Computed values

Crystal  Symmetry  System  Theory  Remark  Result
K₂Fe(SO₄)F₃  Pbcn  (010) face, top layer 2 O, then S, 2 O, 2 K, F and 2 F  r²SCAN+U  -  sphere-integrated magnetisation of the outermost iron atoms 4.01 Bohr magnetons
hcp Fe  -  (0001) face, top layer Fe, then Fe  r2SCAN  -  sphere-integrated magnetisation of the outermost iron atoms 2.99 Bohr magnetons
Ba₂Ti₆O₁₃  C2/m  (20-1) face, top layer O, then O and Ba  r²SCAN+U  -  sphere-integrated magnetisation of the outermost titanium atoms 0.63 Bohr magnetons
Eu2PI  R-3m  (0001) surface, ending in half a plane of I over Eu  r²SCAN+rVV10  -  sphere-integrated magnetisation of the outermost europium atoms 6.79 Bohr magnetons
SrCu₃O₄  Cmmm  (001) face, top layer half a plane of Sr, then Cu₃O₄  r2SCAN  -  sphere-integrated magnetisation of the outermost copper atoms 0.54 Bohr magnetons
SrMo₂O₂(P₂O₇)₂  P2₁/c  (100) face, top layer O, then half a plane of O, O, Mo and P  r²SCAN+U  -  sphere-integrated magnetisation of the outermost molybdenum atoms 0.42 Bohr magnetons
TbCrTeO6  P-31c  (0001) surface, ending in half a plane of Tb over 3 O  r²SCAN+U  4f moments left out  sphere-integrated magnetisation of the outermost chromium atoms 2.31 Bohr magnetons
Ca₂Fe₂Ge₂C  C2/m  (001) face, top layer CaGe, then Fe  r2SCAN  -  sphere-integrated magnetisation of the outermost iron atoms 1.73 Bohr magnetons
Sc₃MoO₆  R-3  (10-11) face, top layer half a plane of Mo, then O  r²SCAN+U  -  sphere-integrated magnetisation of the outermost molybdenum atoms 0.39 Bohr magnetons
SnVO₂  R-3m  (0001) face, top layer half a plane of Sn, then O  r2SCAN  -  sphere-integrated magnetisation of the outermost vanadium atoms 1.41 Bohr magnetons
Sr₃CaIr₂O₉  P2₁/c  (100) face, top layer half a plane of Ca, then O and Sr  r2SCAN  -  sphere-integrated magnetisation of the outermost iridium atoms 0.76 Bohr magnetons
Al₂IrO₆  P4₂/mnm  (001) face, top layer AlO₂, then IrO₂  r2SCAN  -  sphere-integrated magnetisation of the outermost iridium atoms 0.98 Bohr magnetons